DFT results

Formula & Symmetry & Theory & Result \\
\hline
RbNa$_2$Th$_2$Mg$_4$P$_4$N$_2$F & I4/mmm & r2SCAN+rVV10 & density 4.44 g/cm³; cohesive energy 4.38 eV/atom \\
Ac$_2$NTe & P4/nmm & PBEsol & density 8.74 g/cm³; energy above competing phases 14 meV/atom; states at Fermi level 0.49 per eV per atom \\